DFT results

According to rev-vdW-DF2, solid Tl(Me)3 (molecular crystal, space group P-1) has a mean bond length ⟨d(Tl–C)⟩ of 2.255 Å, an intermolecular d_min(C···H) of 2.63 Å, a smallest intermolecular H–H separation of 2.26 Å, a smallest intermolecular C–C separation of 3.62 Å and an intermolecular d_min(Tl···C) of 3.16 Å.